Calculated properties

Zr$_4$CO (space group No. 10), neutral interstitial C, 24-site supercell; r2SCAN; maximum host-atom displacement 0.148 Å
CsCl$_2$ (space group No. 139), neutral vacancy on the Cl sublattice (6-fold site), 30-site supercell; r2SCAN; maximum host-atom displacement 0.922 Å
Sr2GeO4 (space group I4/mmm), neutral Ge interstitial, 35-atom cell; PBEsol; maximum host-atom displacement 1.509 Å
Zr$_3$Ta$_2$WC$_6$ (space group No. 1), neutral interstitial C, 36-site supercell; PBEsol; maximum host-atom displacement 0.520 Å